DFT results

gaseous SnCl(OH)2 (name: chlorodihydroxotin) was studied in PBE0-D3(BJ)//ωB97X-D3(BJ) (remark: not checked against measurements), where its vertical ionization energy equals 9.22 eV, its adiabatic ionization energy equals 8.31 eV, its vertical electron affinity equals 2.49 eV, its adiabatic electron affinity equals 3.31 eV and its anion vertical detachment energy equals 3.94 eV.

gaseous MoO(NH2)2 (name: diamidooxomolybdenum) was studied in PBE0-D3(BJ)//ωB97X-D3(BJ) (remark: not checked against measurements; a ground state's spin is unsure), where its vertical ionization energy equals 6.90 eV, its adiabatic ionization energy equals 6.86 eV, its vertical electron affinity equals 0.11 eV and its adiabatic electron affinity equals 0.91 eV.